Formula; System; Theory; Remark; N↑ − N↓ summed over all Al atoms [electrons]; N↑ − N↓ summed over all Mg atoms [electrons]; N↑ − N↓ summed over all O atoms [electrons]; N↑ − N↓ summed over all Ti atoms [electrons]
rutile TiO2; aluminum replacing titanium adjacent to magnesium replacing titanium (Al_{Ti}–Mg_{Ti}), 0 charge state, S = 1/2, symmetry close to C1; hybrid DFT (HSE06); a lower, rearranged state exists; 0.00; 0.01; 1.01; -0.02